First-principles data

With HSE, we obtain for tetragonal SnCuPd in I4/mmm a DOS near E_F (about ±0.2 eV) of 0.296 states/eV per atom.